{"compound": "O₂ adsorption on clean P4_2/mnm GeO₂(110)", "system": "coverage 0.93 per nm², intact", "method": "RPBE-D3//r2SCAN+rVV10", "remark": "not checked against measurements; depends on the slab's thickness", "energy of adsorption, negative when adsorption is favorable [eV]": -0.13}
{"compound": "atomic N adsorbed on GaN(10-10), with one OH on each top Ga and one H on each top N", "system": "coverage 1.01 per nm²", "method": "RPBE-D3//r2SCAN+rVV10", "remark": "not checked against measurements; at best metastable, as a reacted form is lower in r2SCAN+rVV10; a bond of the surface opens", "energy of adsorption, negative when adsorption is favorable [eV]": -1.16, "adsorption energy relative to ½ N₂ [eV]": 3.90}
{"compound": "atomic Cl adsorbed on Ni/Si-terminated NiSi(111) precovered with 7.8 Ni per nm²", "system": "1.16 nm² cell", "method": "optB88-vdW//rev-vdW-DF2", "remark": "the same calculation in rev-vdW-DF2 missed its lab check on clean surfaces", "E_ad (negative = bound) [eV]": -3.91, "ΔE_ads relative to the clean surface (positive = weaker adsorption) [eV]": -0.10}
{"compound": "hexafluoroacetylacetone in its enol form on the clean aluminum (111) surface", "system": "coverage 0.91 per nm², intact", "method": "r2SCAN+rVV10 in VASP", "remark": "this method missed its lab check", "energy of adsorption, negative when adsorption is favorable [eV]": -1.84}
{"compound": "H2 adsorbed on Rh(211) precovered with 5.6 Cl per nm²", "system": "1.07 nm² cell", "method": "optB88-vdW//rev-vdW-DF2", "remark": "the same calculation in rev-vdW-DF2 missed its lab check on clean surfaces", "E_ad (negative = bound) [eV]": -0.22}
{"compound": "Pt(MeCp)Me3 adsorbed on fluorinated bixbyite In2O3(111), with 3.4 bridging F per nm²", "system": "coverage 0.56 per nm², intact", "method": "RPBE-D3//r2SCAN+rVV10", "remark": "not checked against measurements", "energy of adsorption, negative when adsorption is favorable [eV]": -0.99}
{"compound": "TiCpCl3 adsorbed on Al-terminated γ-TiAl(110) precovered with 7.3 Cl per nm²", "system": "1.37 nm² cell", "method": "r2SCAN+rVV10//rev-vdW-DF2", "remark": "the same calculation in rev-vdW-DF2 missed its lab check on clean surfaces; the surface itself rearranges; the energy of spin polarization is rev-vdW-DF2's; the layer rearranges into a lower form than its reference; the search may have missed a lower arrangement of the layer; may include a further rebuilding of the surface; the layer is metastable; the slab's lower magnetic state isn't used", "E_ad (negative = bound) [eV]": -1.12, "ΔE_ads relative to the clean surface (positive = weaker adsorption) [eV]": -0.21}
{"compound": "Br adatom on Al-terminated Al₃Ta(110) at an Al precoverage of 6.5 nm⁻²", "system": "1.4 nm² cell", "method": "RPBE//rev-vdW-DF2", "remark": "the same calculation in rev-vdW-DF2 missed its lab check on clean surfaces", "E_ad (negative = bound) [eV]": -2.80, "ΔE_ads relative to the clean surface (positive = weaker adsorption) [eV]": 0.24}
{"compound": "PtCl2(CO)2 adsorbed on Si-terminated PtSi(011) (axes b < a < c) precovered with 15.8 Si per nm²", "system": "1.58 nm² cell", "method": "rev-vdW-DF2", "remark": "this method missed its lab check on clean surfaces; the surface itself rearranges; an adsorbed state may be short-lived; the search may have missed a lower arrangement of the layer", "E_ad (negative = bound) [eV]": -1.49}
{"compound": "HNMe2 adsorbed on bare GaP(110)", "system": "coverage 0.80 per nm², intact", "method": "RPBE-D3//r2SCAN+rVV10", "remark": "the same calculation in r2SCAN+rVV10 missed its lab check", "energy of adsorption, negative when adsorption is favorable [eV]": -1.35}
{"compound": "atomic I adsorbed on Co/Si-terminated CoSi(100) precovered with 2.6 acac per nm²", "system": "1.56 nm² cell, acac: acetylacetonate", "method": "RPBE//rev-vdW-DF2", "remark": "the same calculation in rev-vdW-DF2 missed its lab check on clean surfaces; the layer rearranges into a higher form than its reference, and a lower one may exist", "E_ad (negative = bound) [eV]": -1.71}
{"compound": "RuCp2 adsorbed on Al-terminated RuAl(100) precovered with 16.1 H per nm²", "system": "1.61 nm² cell", "method": "RPBE//rev-vdW-DF2", "remark": "the same calculation in rev-vdW-DF2 missed its lab check on clean surfaces", "E_ad (negative = bound) [eV]": -0.56}
{"compound": "adsorbed HCHO on Ru(0001) with preadsorbed CH₂CHCH₂ at 2.9 per nm²", "system": "1.02 nm² cell", "method": "r2SCAN+rVV10//rev-vdW-DF2", "remark": "the same calculation in rev-vdW-DF2 missed its lab check on clean surfaces", "E_ad (negative = bound) [eV]": -1.75, "ΔE_ads relative to the clean surface (positive = weaker adsorption) [eV]": -0.14}
{"compound": "AlEt3 adsorbed on aminated monoclinic HfO2(001), with 3.8 bridging NH2 and 3.8 bridging OH per nm²", "system": "coverage 0.95 per nm², intact", "method": "RPBE-D3//r2SCAN+rVV10", "remark": "not checked against measurements; counts from the monomer, though the vapour can be largely dimers; the surface is metastable, as it has a lower form", "energy of adsorption, negative when adsorption is favorable [eV]": -1.55}
{"compound": "N2 adsorbed on bare MgO(100)", "system": "coverage 0.71 per nm², intact", "method": "rev-vdW-DF2//r2SCAN+rVV10", "energy of adsorption, negative when adsorption is favorable [eV]": -0.15}
{"compound": "Al(CH3)2Cl adsorbed on Al/Sc-terminated Al3Sc(111) precovered with 8.6 Cl per nm²", "system": "1.16 nm² cell", "method": "optB88-vdW//rev-vdW-DF2", "remark": "the same calculation in rev-vdW-DF2 missed its lab check on clean surfaces; an adsorbed state may be short-lived", "E_ad (negative = bound) [eV]": -0.52}
{"compound": "Ir(100) with adsorbed MeCpH", "system": "MeCpH: 1-methylcyclopentadiene", "method": "RPBE//rev-vdW-DF2", "remark": "the same calculation in rev-vdW-DF2 missed its lab check", "E_ad (negative = bound) [eV]": -1.39, "formation energy ΔE_f with respect to gaseous CH₄ and H₂ [eV]": 5.74}
{"compound": "SiMe3(NHSiMe3) adsorbed on bare wurtzite ZnO(10-10)", "system": "coverage 0.54 per nm², intact", "method": "RPBE-D3//r2SCAN+rVV10", "remark": "not checked against measurements; at best metastable, as a reacted form is lower in r2SCAN+rVV10", "energy of adsorption, negative when adsorption is favorable [eV]": -1.73}
{"compound": "O₃ on clean TaC(100)", "system": "coverage 0.78 per nm², intact", "method": "rev-vdW-DF2", "remark": "the same calculation in r2SCAN+rVV10 missed its lab check; at best metastable, as a reacted form is lower in r2SCAN+rVV10", "energy of adsorption, negative when adsorption is favorable [eV]": -4.33}
{"compound": "MoBr₄ on Si-precovered Mo(110) (10.7 Si/nm²)", "system": "1.12 nm² cell", "method": "r2SCAN+rVV10//rev-vdW-DF2", "remark": "the same calculation in rev-vdW-DF2 missed its lab check on clean surfaces", "E_ad (negative = bound) [eV]": -2.58}
{"compound": "SiH₂I₂/Si-terminated Mo₃Si(110) with an Cl precoverage of 8.9 nm⁻²", "system": "1.35 nm² cell", "method": "RPBE//rev-vdW-DF2", "remark": "the same calculation in rev-vdW-DF2 missed its lab check on clean surfaces; it may split as it lands", "E_ad (negative = bound) [eV]": 0.20}
{"compound": "Ru(EtCp)2 adsorbed on bare TiN(111), ending in Ti", "system": "coverage 0.68 per nm², intact", "method": "r2SCAN+rVV10", "remark": "this method missed its lab check; the program warned about an electronic state; partly dissociated, with a bond stretched by over 18%; may include a change of the slab's magnetic state; the slab's magnetism is unchecked; the slab's magnetism is probably much exaggerated; at best metastable, as a reacted form is lower in r2SCAN+rVV10", "energy of adsorption, negative when adsorption is favorable [eV]": -5.80}
{"compound": "CoCp(CO)2 adsorbed on bare Cu(100)", "system": "coverage 0.99 per nm², intact", "method": "r2SCAN+rVV10", "remark": "this method missed its lab check; partly dissociated, with a bond stretched by over 18%", "energy of adsorption, negative when adsorption is favorable [eV]": -2.07}
{"compound": "adsorbed Cl on SiCl-precovered (3.8 nm⁻²) Ni-terminated δ-Ni₂Si(100) (cell axes ordered b < a < c)", "system": "1.05 nm² cell", "method": "optB88-vdW//rev-vdW-DF2", "remark": "the same calculation in rev-vdW-DF2 missed its lab check on clean surfaces", "E_ad (negative = bound) [eV]": -3.30, "ΔE_ads relative to the clean surface (positive = weaker adsorption) [eV]": 0.20}
{"compound": "(benzene)(1,3-cyclohexadiene)ruthenium adsorbed on bare W(110)", "system": "coverage 0.88 per nm², intact", "method": "vdW-DF2", "remark": "the same calculation in r2SCAN+rVV10 missed its lab check; partly dissociated, with a bond stretched by over 18%", "energy of adsorption, negative when adsorption is favorable [eV]": -2.91}
{"compound": "SiMe4 adsorbed on bare InP(110)", "system": "coverage 0.68 per nm², intact", "method": "HSE06-D3//r2SCAN+rVV10", "remark": "the same calculation in r2SCAN+rVV10 missed its lab check", "energy of adsorption, negative when adsorption is favorable [eV]": -0.68}
{"compound": "C₂H₄/Ti(0001), clean surface", "system": "coverage 0.84 per nm², intact", "method": "r2SCAN+rVV10", "remark": "this method missed its lab check; the slab's magnetism is unchecked; the slab's magnetism is probably much exaggerated; at best metastable, as a reacted form is lower in r2SCAN+rVV10", "energy of adsorption, negative when adsorption is favorable [eV]": -2.33}
{"compound": "N₂O on fluorinated anatase TiO₂(101), 5.2 terminal + 5.2 bridging F per nm²", "system": "coverage 0.86 per nm², intact", "method": "HSE06-D3//r2SCAN+rVV10", "remark": "not checked against measurements", "energy of adsorption, negative when adsorption is favorable [eV]": -0.22}
{"compound": "CpH adsorbed on Al-terminated D023-ZrAl3(110)", "method": "RPBE//rev-vdW-DF2", "remark": "the same calculation in rev-vdW-DF2 missed its lab check", "E_ad (negative = bound) [eV]": -0.38, "formation energy ΔE_f with respect to gaseous CH₄ and H₂ [eV]": 6.12}
{"compound": "SiH2Cl2 adsorbed on bare Nb(110)", "system": "coverage 0.81 per nm², intact", "method": "r2SCAN+rVV10", "remark": "this method missed its lab check; at best metastable, as a reacted form is lower in r2SCAN+rVV10", "energy of adsorption, negative when adsorption is favorable [eV]": -2.38}
{"compound": "Al(CH₃)₂F adspecies on the Al termination of Ni₂Al₃(101̄1)", "method": "rev-vdW-DF2", "remark": "this method missed its lab check", "E_ad (negative = bound) [eV]": -1.71, "formation energy referenced to solid Al and gas-phase CH₄, HF and H₂ [eV]": -1.80}
{"compound": "RuCl2(CO)3 adsorbed on Ru/Si-terminated CsCl-type RuSi(110) precovered with 10.3 H per nm²", "system": "0.97 nm² cell", "method": "RPBE//rev-vdW-DF2", "remark": "the same calculation in rev-vdW-DF2 missed its lab check on clean surfaces", "E_ad (negative = bound) [eV]": -0.13, "ΔE_ads relative to the clean surface (positive = weaker adsorption) [eV]": 1.05}